First-principles data

ThNiPb (space group F-43m, cubic), (110)-oriented surface, 7.0-Å-thick slab by r2SCAN+rVV10 => WF 3.61 eV
Sc3Pt2Zn9 (space group C2/m, monoclinic), neutral zinc vacancy (V_Zn) (8-fold site), relative to the pure elements, supercell of 28 atoms by DFT (r2SCAN) => E_form 0.96 eV